Calculated properties

## HfO2 on Si(001), Hf atom (bonded to 5 O at 1.99 to 2.24 Å; 2.1 Å from the defect's centre; 3.0 Å into the amorphous HfO2 from the interface) at an O vacancy (charge 0; 3.2 Å into the amorphous HfO2 from the interface) in a stack
HSE results
remark: one small model of the interface
q_IAO(Hf) in the ground state: 1.26 e

## amorphous SiO2 with an orthorhombic Hf0.5Zr0.5O2(100) overlayer, Hf atom (bonded to 7 O at 2.03 to 2.49 Å and 1 Cl at 2.52 Å; bonded to the added Cl; 0.7 Å into the orthorhombic Hf0.5Zr0.5O2 from the interface) at an O vacancy with added Cl (charge 0; spin moment 1 μB; 0.6 Å into the orthorhombic Hf0.5Zr0.5O2 from the interface) in a stack
HSE results
remark: one small model of the interface; the alloy is an ordered stand-in
q_IAO(Hf) in the ground state: 1.57 e

## HfO2/nitrided SiO2 on Si(001), Hf atom (bonded to 5 O at 1.97 to 2.29 Å and 1 N at 2.25 Å; 2.1 Å into the amorphous HfO2 from the SiO2/HfO2 interface nearest the channel's upper face) in a stack
HSE results
remark: one small model of the interface
q_IAO(Hf) in the ground state: 1.55 e

## HfO2 on InGaZn4O7 (both amorphous), Hf atom (bonded to 7 O at 2.01 to 2.71 Å; 2.7 Å from the defect's centre; 3.9 Å into the amorphous HfO2 from the interface) at interstitial H (charge +1; 1.8 Å into the amorphous HfO2 from the interface) in a stack
HSE results
remark: one small model of the interface
q_IAO(Hf) in the ground state: 1.60 e